At the r2SCAN+D3(BJ) level, Zr₃V₂C₅ (space group C2/m) shows a DOS within ~0.4 eV of E_F of 0.384 states/eV per atom.
At the SCAN+rVV10 level, ScPt₂Ag (space group I4/mmm) shows a DOS within ~0.4 eV of E_F of 0.327 states/eV per atom.